Simulation summary

Calculations on the reaction H2* + O* → OH* + H* on Mo(110) precovered with 8.0 O per nm² (1.12 nm² cell) with rev-vdW-DF2 (remark: this method missed its lab check on clean surfaces' barriers; the layer rearranges into a higher form than its reference, and a lower one may exist) yield an activation barrier from the separately adsorbed reactants of 0.84 eV and a reverse activation barrier from the separately adsorbed products of 1.05 eV. Calculations on an isolated pair of neutral Ne and Hg atoms (lowest electronic state found, relative to the separate atoms) with scalar-relativistic r2SCAN (remark: not checked against measurements) yield an interaction energy (2 Å apart) of 1.865 eV, an interaction energy (2.2 Å apart) of 0.893 eV, an interaction energy (2.4 Å apart) of 0.422 eV, an interaction energy (2.6 Å apart) of 0.192 eV, an interaction energy (2.8 Å apart) of 0.080 eV and an interaction energy (3 Å apart) of 0.026 eV.